MnHg8As7P8 [Cm], anion: P; r2SCAN+rVV10; ΔE_hydrolysis (to PH3) -0.48 eV per H₂O
Be2Sn2AsP3 [C2, #5], anion: P; hybrid DFT (HSE06); ΔE_hydrolysis (to PH3) -2.16 eV per H₂O